Computed values

compound	space group	method	volume [Å³/atom]
ZrTaV4	Cm	DFT (r2SCAN)	15.7